Simulation summary

When the reaction P-O + H2O → P-OH + H-O of one molecule with one P-O bond in P-doped silica glass (PSG, atomic P/Si = 1/8, Si$_{32}$P$_{4}$O$_{74}$ supercell) (at a representative 1.54 Å P–O bond, attacked P coordinated by 4 O, leaving O by 1 P and 1 Si, P–O–Si angle 157°) is calculated with r2SCAN on r2SCAN+rVV10 geometries (remark: the same calculation in r2SCAN+rVV10 missed its lab check on reaction energies; the glass is a bond-switching model), the reaction energy (from the free gas and the empty glass, negative if favourable) is 0.70 eV. We ran rev-vdW-DF2 on the reaction TiCpCl2* + AlH(CH3)2Cl* → Ti(CH3)CpCl2* + AlH(CH3)Cl* on Al-terminated γ-TiAl(110) (remark: this method missed its lab check; a bond is so stretched that an adsorbate may be little more than its pieces; the barrier may be far too high, as the path may not begin at the reactant's lowest pose; only an estimate, as no saddle converged; further bonds break past the saddle) and found that its activation barrier from the separately adsorbed reactants is 1.24 eV. When an In atom (with a share of the trapped electrons; neighbours O at 2.08, 2.28, 2.32 and 2.46 Å; nearest metal Zn at 2.61 Å; 3.8 Å from the defect) at interstitial H (charge -1; as a hydroxyl; nearest metals Zn at 2.4 Å, In at 2.7 Å, In at 2.8 Å, Ga at 2.9 Å and In at 3.1 Å) in amorphous In-Ga-Zn oxide (In:Ga:Zn = 2:2:1) is calculated with r2SCAN ΔSCF (remark: not checked against measurements; a learned potential made the glass; metals trap two of the electrons, and in HSE06 such forms are almost never as stable as charge +1; without the cell's charged background, about 0.2 eV higher per unit of positive charge), the core-level In 3d binding-energy shift (relative to its element's mean in the defect-free film) is -0.49 eV. We ran DFT-r2SCAN on an O atom (bonded to 3 In and 1 Zn; 3.89 Å from the defect) at interstitial H (charge -1; as a hydroxyl; nearest metals In at 2.3 Å, In at 2.4 Å, In at 2.4 Å, In at 2.8 Å and In at 2.9 Å) in amorphous In-Ga-Zn-O (In:Ga:Zn = 3:1:2) (remark: such values missed their lab check; a learned potential made the glass; it may ionize in a larger cell; metals trap two of the electrons, and in HSE06 such forms are almost never as stable as charge +1) and found that its quadrupole coupling C_Q of ¹⁷O is -2.06 MHz and its field-gradient asymmetry η is 0.87. We ran HSE06 ΔSCF on r2SCAN geometries on an interstitial F atom in bixbyite In$_{2}$O$_{3}$ (charge -1, atom: O with 4 In at 2.09 to 2.32 Å and 1 F at 2.45 Å, 2.4 Å from the defect) (remark: such values missed their lab check) and found that its core-level O 1s binding-energy shift (relative to the perfect crystal) is -0.70 eV. We ran transition-state theory on optB88-vdW//r2SCAN+rVV10 on the reaction [C5HF6O2]* + Ru(EtCp)2 → EtCp* + [C5HF6O2]Ru(EtCp) (Ru(EtCp)2 = bis(ethylcyclopentadienyl)ruthenium) at a full inhibitor layer of hexafluoroacetylacetone (enol) (bound by Hhfac + NH2* → C5HO2F6* + NH3; 1.7 per nm²), less one molecule per cell, on amorphous Si$_{3}$N$_{4}$ surface with 4.3 NH$_{2}$ nm⁻² and 4.3 NH nm⁻² (1.16 nm² supercell, gas pressure 10 Pa) (remark: not checked against measurements; from a constrained structure, not a true saddle; its edge-sharing tetrahedra may be unusually reactive; one patch of a glass that a learned potential made; the final products' energy is unknown; the slab has a lower form; with estimated vibrations) and found that its log10 of the net rate per site in s⁻¹, ignoring competing reactions (150 °C) is -54.2, its log10 of the net rate per site in s⁻¹, ignoring competing reactions (250 °C) is -42.3 and its log10 of the net rate per site in s⁻¹, ignoring competing reactions (350 °C) is -35.7. When rutile TiO$_{2}$ ((111) film clamped to the lattice of SnO2, space group Cc, the ideal rutile cell's axes a ≤ b) is calculated with DFT (LDA) (remark: not checked against measurements; the cell is polar, so this may be a frozen ferroelectric's response; undoped rutile TiO2 comes out much too soft), the ionic polarization from formal charges is 28.0 μC/cm². We ran a collision-limit estimate on ωB97M(2)//PBE0-D3(BJ) on the gas-phase reaction Ti(SiMe3)Cl3 → TiCl3 + SiMe3 (remark: not checked against measurements) and found that its log10 of an upper bound on the high-pressure rate constant in s⁻¹ (200 °C) is -2.0, its log10 of an upper bound on the high-pressure rate constant in s⁻¹ (300 °C) is 1.7 and its log10 of an upper bound on the high-pressure rate constant in s⁻¹ (400 °C) is 4.3. When the reaction Rh(chd)* + O* → Rh(cyclo[CH2CHCHCHCHCH])* + OH* on Rh(111) (chd: 1,3-cyclohexadiene) is calculated with rev-vdW-DF2, the C-H distance in the transition state (breaking bond) is 1.40 Å, the H-O distance in the transition state (forming bond) is 1.20 Å, the magnitude of the transition state's imaginary frequency (rigid slab) is 1356 cm-1, the net Bader charge on the adsorbate in the transition state is -0.36 e and the zero-point correction to the forward barrier is -0.18 eV. When gaseous ZnF(acac) (name: (acetylacetonato)fluorozinc) is calculated with ωB97M-V//ωB97X-D3(BJ), the C 2p share of the extra electron's orbital in the relaxed anion is 63 %, the O 2p share of the extra electron's orbital in the relaxed anion is 23 %, the H 1s share of the extra electron's orbital in the relaxed anion is 9 %, the share of the extra electron's orbital in the relaxed anion that lies outside the free atoms' occupied shells is 5 % and the root-mean-square radius of the extra electron's orbital in the relaxed anion is 2.1 Å. When a C atom (in C6H18N3Si; bonded to 3 H and N; one of 6 alike) of reacted SiH(NMe2)3 (split into C6H18N3Si (on O) and H (on Ga)) on amorphous InGaZnO4 with 6.9 OH per nm² (coverage 0.86 per nm²) is calculated with PBEsol ΔSCF on r2SCAN+rVV10 geometries (remark: its lab check passed, but had no case like this; one small patch, and a learned potential made the glass; the surface is metastable, as it has a lower form; other products may be lower), the core-level C 1s binding energy (from the vacuum level of the adsorbate-free surface, calibrated to one measured line) is 290.67 eV. When a free-standing (101) film of 8 cation layers cut from polar orthorhombic (Pca21) ZrO2 (polar axis c, with 3 × (O replaced by NH) on each face per 37 Å² cell, faces named by its polarization as cut) is calculated with PBEsol on r2SCAN+rVV10 geometries (remark: not checked against measurements), the energy of the crystal that it was cut from relative to the bulk monoclinic (P21/c) phase is 52.3 meV per cation. When the reaction O-H* + Hf(MeCp)2Me2 → O-Hf(MeCp)2Me* + CH4 (Hf(MeCp)2Me2 = dimethylbis(methylcyclopentadienyl)hafnium) at a full inhibitor layer of bis(dimethylamino)dimethylsilane (bound by SiMe2(NMe2)2 + H* → SiC4H12N* + C2H7N; 2.1 per nm²) on amorphous SiO2 with 4.1 OH per nm² (1.45 nm² cell, gas at 10 Pa) is calculated with transition-state theory on optB88-vdW//r2SCAN+rVV10 (remark: not checked against measurements; one patch of a glass that a learned potential made; the slab has a lower form; with estimated vibrations), the log10 of the net rate per site in s⁻¹, ignoring competing reactions (150 °C) is -9.6, the log10 of the net rate per site in s⁻¹, ignoring competing reactions (250 °C) is -8.3 and the log10 of the net rate per site in s⁻¹, ignoring competing reactions (350 °C) is -7.5. We ran HISS on the F-decorated dangling bond on an As atom bonded to two Ga and one In near the interface between Al$_{2}$O$_{3}$ and the In$_{0.5}$Ga$_{0.5}$As(110) substrate (1.0 Å into the In$_{0.5}$Ga$_{0.5}$As from interface 2, lower (110) face of In$_{0.5}$Ga$_{0.5}$As against Al$_{2}$O$_{3}$) (remark: one site in one model; shallow levels aren't counted; a lower structure may be missing; the passivant also bonds to other atoms; the passivant doesn't stay bonded at the defect; the defect moves or rebonds away from this site) and found that its stable charge with the Fermi level at the VBM of In0.5Ga0.5As is 0.00 e and its stable charge with the Fermi level at the CBM of In0.5Ga0.5As is -2 e. When Pt$_{2}$Al$_{3}$ (P-3m1) is calculated with RPBE (remark: not checked against measurements), the Fermi surface area summed over both spins is 17.5 Å⁻², the mean Fermi velocity is 10.2 ×10⁵ m/s and the density of states at the Fermi level is 0.181 states/(eV atom). When aqueous [BiF(OH)(H2O)3]⁺ (distorted square pyramidal, singlet) is calculated with ωB97M-V/SMD//B3LYP-D4 with no outer waters, the HOMO energy is -10.994 eV, the LUMO energy (may be a diffuse state) is 0.615 eV, the continuum solvation energy is -381.8 kJ/mol and the dipole moment (about the center of mass) is 10.26 D. When gas-phase InClBr fragmenting into InCl and atomic bromine is calculated with r2SCAN-D4//ωB97X-D3(BJ) (remark: not checked against measurements), the bond dissociation energy at 0 K is 1.61 eV. When Zr$_{2}$Zn (I4/mmm) (structure optimized with r2SCAN) is calculated with DFT-PBEsol (remark: the lattice has imaginary phonons at 295 K in one or more functionals), the mean Fermi velocity is 3.74 ×10⁵ m/s. When SiH$_{2}$(a) → SiH(a) + H(a) on the Ru(0001) facet is calculated with r2SCAN+rVV10//rev-vdW-DF2 (remark: not checked against measurements), the reaction energy (each species adsorbed separately) is -0.11 eV. We ran r2SCAN+SOC + Boltzmann transport with a constant relaxation time on LiAu$_{3}$Sn$_{4}$ (P6$_{3}$mc) (structure optimized with r2SCAN) (remark: the same calculation in r2SCAN missed its lab check on Hall coefficients for a constant mean free path; so anisotropic that a polycrystal's value can lie far from the mean) and found that its ordinary weak-field Hall coefficient at 295 K (negative if electron-like) (field along a) is 2.08 ×10⁻¹⁰ m³/C, its ordinary weak-field Hall coefficient at 295 K (negative if electron-like) (field along c) is 4.79 ×10⁻¹⁰ m³/C and its ordinary weak-field Hall coefficient at 295 K (negative if electron-like) (averaged over directions) is 2.98 ×10⁻¹⁰ m³/C. When methoxo(methyl)bis(methylcyclopentadienyl)hafnium adsorbed on Si(100)-(2×1), with one H on each dimer atom (1.18 nm² cell) is calculated with ωB97M-V//r2SCAN+rVV10 (remark: not checked against measurements), the molecular adsorption energy (negative if bound) is -0.85 eV. When the reaction SiH3(NiPr2) → SiH2(NiPr2)* + H* (SiH3(NiPr2) = (diisopropylamino)silane) at a full inhibitor layer of butanethiol (bound by BuSH → C4H9S* + ½ H2; 6.1 per nm²), less one molecule per cell, on bare Cu(111) slab (1.48 nm² supercell, gas pressure 10 Pa) is calculated with transition-state theory on optB88-vdW//r2SCAN+rVV10 (remark: not checked against measurements; with estimated vibrations), the Arrhenius activation energy of the reaction from the adsorbed state (250 °C) is 2.47 eV, the log10 of the rate constant of the reaction from the adsorbed state in s⁻¹ (250 °C) is -11.4, the log10 of the reverse rate constant in s⁻¹ (250 °C) is 8.2 and the log10 of the reaction probability per collision (250 °C) is -23.0. We ran B3LYP-D4/C-PCM on the first transition state for cleavage of the Si-N bond in the silicon nitride cluster model Si(NHSiH$_{3}$)F$_{2}$-NHSiH$_{3}$ by aqueous HF$_{2}$⁻ (3 further explicit waters, etchant at 1 mol/L, associative path; at this point: Si-F forms) and found that its Si-N distance (bond to the leaving group) is 1.689 Å, its magnitude of the imaginary frequency is 53 cm-1, its Si-F distance (forming bond) is 2.831 Å and its angle between the forming bond and the bond to the leaving group is 73 degrees. When the reaction O-H* + HfI4 → O-HfI3* + HI at a full inhibitor layer of acetylacetone (enol) (bound by Hacac + OH* → C5H7O2* + H2O; 3.3 per nm²) on amorphous HfO$_{2}$ film surface with an areal OH density of 6.7/nm² (surface cell area 1.19 nm²) is calculated with HSE06-D3(BJ)//r2SCAN+rVV10 (remark: not checked against measurements; a surface atom is drawn up, over an unknown barrier; an unconfirmed saddle; one patch of a glass that a learned potential made), the transition-state energy (relative to the separated reactants) is 0.31 eV, the activation barrier (from the adsorbed state) is 1.13 eV and the shift of the transition-state energy by the inhibitor (inhibited less uninhibited surface, each at its best site) is 2.92 eV. We ran TASK on a Si dangling bond (backed by two O and one Si) with P in place of the Si near the interface of SiO2 on Si(110) (at a depth of 1.4 Å in amorphous SiO$_{2}$ from interface 1) (remark: one site in one model; one charge is only metastable; the same calculation in HSE06 missed its lab check) and found that its transition level above valence band of Si (+1/0) is -0.58 eV. We ran HSE06 on r2SCAN geometries on interstitial H (charge 0; as H on metal; nearest metals Zn at 1.7 Å, In at 1.9 Å, In at 3.4 Å, In at 3.5 Å and Zn at 3.6 Å) in amorphous In-Ga-Zn-O (In:Ga:Zn = 3:1:1) (remark: not checked against measurements; a learned potential made the glass; the structure isn't a minimum in HSE06; this form is never the stable one in HSE06) and found that its standard deviation of the whole ESR pattern from In, Ga and H hyperfine splittings is 19.5 mT, its standard deviation of the whole ESR pattern from In, Ga and H hyperfine splittings (without the nucleus that adds most) is 14.4 mT and its participation ratio of the spin (as a share of a cell of about 170 atoms) is 0.042. When ScNi$_{2}$ (Fd-3m) (structure optimized with r2SCAN) is calculated with DFT-PBEsol, the ballistic conductance per area (across the (001) plane) is 0.497 ×10¹⁵ S/m², the ballistic conductance per area (across the (110) plane) is 0.521 ×10¹⁵ S/m² and the ballistic conductance per area (across the (111) plane) is 0.537 ×10¹⁵ S/m². When a Zn atom (neighbours O at 1.88, 1.97 and 2.03 Å; nearest metal Ga at 2.74 Å; 1.54 Å from the defect) at an O vacancy (charge +1; the missing O was bonded to 2 Ga and 1 Zn; nearest metals Zn at 1.5 Å, Ga at 1.8 Å, Ga at 3.0 Å, Ga at 3.1 Å and Ga at 3.3 Å) in amorphous Ga-Zn-O with Ga:Zn = 1:1 is calculated with DFT-r2SCAN (remark: a learned potential made the glass; this form is never the stable one in HSE06), the net s spin on the atom (in its PAW sphere) is 0.037 electrons, the net p spin on the atom (in its PAW sphere) is 0.038 electrons and the net d spin on the atom (in its PAW sphere) is 0.013 electrons. We ran ωB97X-D3(BJ) on gaseous GeBr3I (name: tribromoiodogermane) and found that its zero-point energy is 0.106 eV, its lowest harmonic wavenumber is 69 cm-1 and its highest harmonic wavenumber is 352 cm-1. When polar Pca2₁ HfO$_{2}$ containing Mg on 3.12% of cation sites together with compensating O-site vacancies on 1.56% of O sites (fully relaxed, single Hf$_{31}$MgO$_{63}$ SQS) is calculated with DFT-PBEsol, the mean static permittivity (at fixed strain) is 22.0, the static permittivity along the long axis a (at fixed strain) is 19.6, the static permittivity along b (at fixed strain) is 23.9 and the static permittivity along the polar axis c (at fixed strain) is 22.6. When the removal of one surface atom as H2O(g) on initially bare bixbyite Y$_{2}$O$_{3}$(111) surface at an adsorbed HCl coverage of 3.1 nm⁻² (1.94 nm² supercell) is calculated with RPBE//r2SCAN+rVV10 (remark: not checked against measurements; a rebuilt layer, which a real surface needn't reach; an upper bound), the removal energy (at the easiest site found, with any ligands taken from the surface) is 1.09 eV. We ran DD-PBE0 on HSE06 geometries on an O substitutional on N in hexagonal BN (at the measured lattice, charge 0, spin 1/2, about Cs symmetry, nucleus: N with 3 B at 1.43 to 1.46 Å, 3.88 Å from the atom with the most spin, mean of 2 alike) (remark: the sign means little, as η is near 1) and found that its quadrupole coupling eQVzz/h of ¹⁴N is -0.20 MHz.